First-principles data

| Formula | Space group | Method | G-modulus [GPa] | Tensile modulus [GPa] |
|---|---|---|---|---|
| brannerite-type MgV2O6 | C2/m | r²SCAN+U | 40 | 98 |